According to r2SCAN on r2SCAN+rVV10 geometries, an O atom (bonded to H and C, and to Hf of the surface; donating an H bond to O) of intact adsorbed tBuOH on hydroxylated monoclinic HfO₂(-111) surface (2.3 terminal OH/nm², 2.3 bridging OH/nm²) (coverage 0.76 per nm²) has a ground-state Bader charge of O of -1.26 e, a Bader charge on O in the core-hole state, including the charge of the hole of -0.77 e and an adsorbate's uptake of Bader electrons in response to core ionisation (overstates the charge transfer) of 0.17.

At the r2SCAN on r2SCAN+rVV10 geometries level, a surface O atom (bonded to Si, and to B of the adsorbate; 0.1 Å below the adsorbate-free surface's top heavy atom; one of 2 alike) beside the adsorbed product of the step O-H* + O-BCl2* → (O)2BCl* + HCl (earlier: BCl3 binds at O-H and loses Cl as HCl) on (101) surface of α-cristobalite SiO₂ with a single-silanol density of 4.9 nm⁻² (coverage 0.61 per nm²) (remark: the product may have lower forms) shows a ground-state Bader charge of O of -1.60 e, a Bader charge on O in the core-hole state, including the charge of the hole of -0.90 e and a highest minus lowest initial-state O 1s core-level shift (CLS) among like atoms of 0.21 eV.

At the r2SCAN meta-GGA level, an additional O atom in a-Cu₅₀Ta₅₀ (in one cell, at the most stable site, with nearby atoms Ta 2.12, Ta 2.15, Ta 2.17, Ta 2.24, Ta 2.25, Ta 2.31 Å away) (remark: a learned potential made the glass) shows an AIM charge of O of -1.39 e, an approximate partial atomic volume of oxygen of 4.1 Å³ and a max. displacement u_max of the host atoms (reached by Ta) of 0.23 angstrom.

At the r2SCAN on r2SCAN+rVV10 geometries level, a surface O atom (bonded to Ti, and to Ti of the adsorbate; level with the adsorbate-free surface's top heavy atom; one of 2 alike) beside the adsorbed product of the step O-H* + O-TiBr3* → (O)2TiBr2* + HBr (earlier: TiBr4 binds at O-H and loses Br as HBr) on (001)-oriented anatase TiO₂ after surface hydroxylation (4.7 × 10¹⁴ terminal OH groups/cm²) (coverage 0.78 per nm²) (remark: the real surface's full reconstruction is left out; the product may have lower forms) shows a ground-state Bader charge of O of -1.07 e, a Bader charge on O in the core-hole state, including the charge of the hole of -0.69 e and a highest minus lowest initial-state O 1s core-level shift (CLS) among like atoms of 0.06 eV.

According to r2SCAN on r2SCAN+rVV10 geometries, a surface O atom (bonded to H and 3 Y; 0.6 Å below the adsorbate-free surface's top heavy atom) beside reacted HCOOH (split into CHO2 (on Y) and H (on O)) on hydroxylated bixbyite Y₂O₃(111) substrate with 3.1 × 10¹⁴ bridging OH groups/cm² (coverage 0.52 per nm²) (remark: other products may be lower) has a ground-state Bader charge of O of -1.40 e and a Bader charge on O in the core-hole state, including the charge of the hole of -0.85 e.

According to r2SCAN meta-GGA, a complex of a substitutional F impurity at the O site and an interstitial H atom in rhombohedral lanthanum aluminium oxide (charge 0, atom: O with 2 Al at 1.87 to 1.94 Å and 4 La at 2.34 to 3.15 Å, 2.1 Å from the defect) has a ground-state Bader charge of O of -1.51 e and a Bader charge difference Δq of O (defective minus pristine crystal) of 0.04 e.

According to r2SCAN meta-GGA, a vacancy of O next to interstitial H in HfSiO4 (I41/amd) (charge -3) has a Bader partial charge q on one oxygen atom lying 3.4 Å from the defect center of -1.50 e and a mean Bader charge per atom for 2 O atoms lying 4.3 Å from the defect center of -1.48 e.

According to r2SCAN on r2SCAN+rVV10 geometries, a surface O atom (bonded to H and Zr; accepting an H bond from O; 0.3 Å above the adsorbate-free surface's top heavy atom) beside intact adsorbed CO2 on ZrO₂(-111) (monoclinic, hydroxylated, bridging OH at 4.5 nm⁻²) (coverage 0.75 per nm²) (remark: a bond of the surface opens) has a ground-state Bader charge of O of -1.33 e and a Bader charge on O in the core-hole state, including the charge of the hole of -0.81 e.

At the r2SCAN on r2SCAN+rVV10 geometries level, a surface O atom (bonded to 4 Mg, and to Si of the adsorbate; 0.3 Å above the adsorbate-free surface's top heavy atom) beside intact adsorbed SiH2I2 on clean MgO(100) slab (coverage 0.71 per nm²) shows a ground-state Bader charge of O of -1.69 e and a Bader charge on O in the core-hole state, including the charge of the hole of -0.99 e.

At the r2SCAN on r2SCAN+rVV10 geometries level, an O atom (in C2H3O2; bonded to C, and to Zn of the surface; one of 2 alike) of reacted acetic acid (split into C2H3O2 (on Zn) and H (on O)) on bare wurtzite ZnO(10-10) (coverage 0.75 per nm²) (remark: other products may be lower) shows a ground-state Bader charge of O of -1.24 e, a Bader charge on O in the core-hole state, including the charge of the hole of -0.72 e, an adsorbate's uptake of Bader electrons in response to core ionisation (overstates the charge transfer) of 0.20 and a highest minus lowest initial-state O 1s core-level shift (CLS) among like atoms of 0.07 eV.

At the r2SCAN on r2SCAN+rVV10 geometries level, a surface O atom (bonded to Ga and In, and to Al of the adsorbate; 1.2 Å below the adsorbate-free surface's top heavy atom) beside the adsorbed product of the step O-H* + O-AlEt2* → (O)2AlEt* + C2H6 (earlier: AlEt3 monomer binds at O-H and loses Et as C2H6) on non-crystalline InGaZnO₄ carrying 6.9 OH per nm² of surface (coverage 0.86 per nm²) (remark: one small patch, and a learned potential made the glass; the surface is metastable, as it has a lower form; the product may have lower forms) shows a ground-state Bader charge of O of -1.38 e and a Bader charge on O in the core-hole state, including the charge of the hole of -0.83 e.

According to r2SCAN meta-GGA, a complex of a substitutional Hf impurity at the La site and a substitutional Hf impurity at the La site in hexagonal lanthanum sesquioxide (charge 0, on the O site with 4 La at 2.37 to 2.45 Å) has a Bader partial charge q on one oxygen atom lying 1.3 Å from the defect center of -1.36 e, a Bader partial charge q on one oxygen atom lying 1.6 Å from the defect center of -1.38 e, a mean Bader charge per atom for 2 O atoms lying 2.7 Å from the defect center of -1.38 e, a mean Bader charge per atom for 2 La atoms lying 2.8 Å from the defect center of 2.10 e, a mean Bader charge per atom for 2 O atoms lying 3.1 Å from the defect center of -1.37 e and a mean Bader charge per atom for 2 O atoms lying 3.6 Å from the defect center of -1.40 e.

At the r2SCAN on r2SCAN+rVV10 geometries level, a surface O atom (bonded to Ga, and to Mo of the adsorbate; 1.1 Å above the adsorbate-free surface's top heavy atom) beside reacted MoO2Cl2 (split into ClMoO2 (on Ga and O) and Cl (on Ga)) on pristine (010) facet of β-phase Ga₂O₃ (coverage 0.73 per nm²) (remark: the surface is metastable, as it has a lower form; other products may be lower) shows a ground-state Bader charge of O of -1.08 e and a Bader charge on O in the core-hole state, including the charge of the hole of -0.69 e.

At the r2SCAN meta-GGA level, a complex of a substitutional N impurity at the O site and a substitutional Sc impurity at the Hf site in HfZrO₄ (hafnium zirconate) (Pc, No. 7) (polar orthorhombic phase, Hf and Zr in alternate (001) planes, charge 0, on the O site with 2 Hf at 2.04 to 2.13 Å and 1 Zr at 2.17 Å, atom: O with 1 N at 1.52 Å, 1 Sc at 2.02 Å and 1 Zr at 2.13 Å, 1.5 Å from the defect) shows a ground-state Bader charge of O of -0.93 e and a Bader charge difference Δq of O (defective minus pristine crystal) of 0.39 e.

According to r2SCAN meta-GGA, a complex of a substitutional Y impurity at the Sn site and an interstitial H atom in tetragonal tin(II) oxide (charge 0) has a mean Bader charge per atom for 4 O atoms lying 2.9 Å from the defect center of -1.35 e, a mean Bader charge per atom for 4 Sn atoms lying 3.1 Å from the defect center of 1.31 e, a mean Bader charge per atom for 4 O atoms lying 3.5 Å from the defect center of -1.31 e, a Bader partial charge q on one tin atom lying 4.1 Å from the defect center of 1.32 e and a Bader partial charge q on one tin atom lying 4.2 Å from the defect center of 1.32 e.

According to r2SCAN on r2SCAN+rVV10 geometries, an O atom (in OH; bonded to H, and to 2 Cu of the surface) of the adsorbed product of the step H2O → OH* + H* (H2O dissociates at a bond to H) on uncovered (110) face of copper (coverage 0.93 per nm²) (remark: the product may have lower forms) has a ground-state Bader charge of O of -1.18 e, a Bader charge on O in the core-hole state, including the charge of the hole of -1.01 e and an adsorbate's uptake of Bader electrons in response to core ionisation (overstates the charge transfer) of 0.45.

At the r2SCAN meta-GGA level, an O atom (bonded to 4 Hf at 2.12 to 2.29 Å; 4.0 Å from the defect's centre; 4.1 Å into the monoclinic HfO2(010) from the electrode's outer plane) at N on O's site (1.5 Å outside the electrode's outer plane) in a stack of W(110)/m-HfO₂(010)/W(110) MIM stack (remark: one small model of the interface; atoms move off their sites) shows a ground-state Bader charge of O of -1.40 e and an increase in electron population on the core-hole atom from states within about 1 eV of the Fermi energy of 0.00.

According to r2SCAN meta-GGA, a complex of a substitutional Mg impurity at the Al site and an interstitial Cu atom in α-aluminum(III) oxide (R-3c, No. 167) (charge 0) has a mean Bader charge per atom for 3 O atoms lying 1.8 Å from the defect center of -1.63 e, a mean Bader charge per atom for 3 O atoms lying 2.7 Å from the defect center of -1.66 e, a mean Bader charge per atom for 3 O atoms lying 2.8 Å from the defect center of -1.64 e, a mean Bader charge per atom for 3 Al atoms lying 3.1 Å from the defect center of 2.52 e, a Bader partial charge q on one aluminum atom lying 3.3 Å from the defect center of 2.50 e and a Bader partial charge q on one aluminum atom lying 3.6 Å from the defect center of 2.52 e.

According to r2SCAN meta-GGA, an oxygen–scandium divacancy in C-type scandium sesquioxide (charge -3, on the Sc site with 6 O at 2.12 Å) (remark: the vacancy's electrons may be shared out unevenly) has a mean Bader charge per atom for 2 O atoms lying 2.4 Å from the defect center of -1.33 e, a q_Bader(Sc) for one atom 2.5 Å from the defect center (lower of 2 distinct values at this distance) of 1.63 e, a Bader charge on a single Sc atom at 2.5 Å from the defect centre, the higher of 2 distinct values there of 1.85 e, a mean Bader charge per atom for 2 O atoms lying 2.8 Å from the defect center of -1.32 e, a Bader partial charge q on one scandium atom lying 2.8 Å from the defect center of 1.56 e and a Bader partial charge q on one oxygen atom lying 3.2 Å from the defect center of -1.41 e.

According to r2SCAN on r2SCAN+rVV10 geometries, an O atom (bonded to N of the surface) of reacted O3 (split into H2NO (with NH2 from the slab, with no bond to the surface) and O2 (on Ga)) on (10-10) surface of GaN with one NH₂ group bound to each outermost gallium atom and one hydrogen atom to each outermost nitrogen atom (coverage 1.01 per nm²) (remark: other products may be lower) has a ground-state Bader charge of O of -0.36 e.

At the r2SCAN on r2SCAN+rVV10 geometries level, an O atom (bonded to H and C) of intact adsorbed hexafluoroacetylacetone (enol) on bare GaAs(110) (coverage 0.74 per nm²) shows a ground-state Bader charge of O of -1.21 e, a Bader charge on O in the core-hole state, including the charge of the hole of -0.99 e and an adsorbate's uptake of Bader electrons in response to core ionisation (overstates the charge transfer) of 0.35.